Calculated properties

r²SCAN predicts that the nitrogen-on-oxygen substitutional defect in InGaZnO<sub>4</sub> (amorphous, 3 K/ps cooling) (at an O site with original In–O bond lengths of 2.06, 2.09 and 2.10 Å, E<sub>F</sub> at the CBM, referenced to ½N<sub>2</sub> and ½O<sub>2</sub>) (remark: a learned potential made the glass; not checked against measurements, and a related check on crystals missed; one site in one model) has an E^f (q = +1) of 5.74 eV and an E^f (q = -1) of 4.51 eV.